Calculated properties

Cu on In's site near the interface of amorphous HfO2 on amorphous In3GaZn2O8, 0.6 Å into the amorphous In3GaZn2O8 from interface 2, at a site bonded to 6 O / HSE06 hybrid DFT (remark: one site in one model; includes a wider rearrangement of the stack; involves a charge at which the stack's own anions bond to each other; a broken-symmetry spin state; includes rebonding) / vertical level above valence band of amorphous In3GaZn2O8 (charge +2 to +1): 2.46 eV / relaxation energy after the vertical transition (charge +2 to +1): 1.41 eV / vertical level above valence band of amorphous In3GaZn2O8 (charge +1 to +2): 0.20 eV / relaxation energy after the vertical transition (charge +1 to +2): 0.84 eV / mass-weighted displacement ΔQ between the charge states (+2/+1): 5.9 amu^½ Å
O interstitial near the amorphous Al<sub>2</sub>O<sub>3</sub>/amorphous In<sub>3</sub>GaZn<sub>2</sub>O<sub>8</sub> interface, site 2.8 Å into a-In<sub>3</sub>GaZn<sub>2</sub>O<sub>8</sub> as measured from interface 1, bonding partners 1 In + 1 O + 1 Zn and 1 Al + 2 In + 1 Zn in charge states +2 and -2, respectively / HSE06 hybrid DFT (remark: one site in one model; the glass itself may hold the carrier; not converged with the cell's size; this method missed its lab check; includes rebonding) / vertical level above valence band of amorphous In3GaZn2O8 (charge +1 to 0): 3.03 eV / relaxation energy after the vertical transition (charge +1 to 0): 1.69 eV / vertical level above valence band of amorphous In3GaZn2O8 (charge 0 to +1): -0.09 eV / relaxation energy after the vertical transition (charge 0 to +1): 1.44 eV / mass-weighted displacement ΔQ between the charge states (+1/0): 6.6 amu^½ Å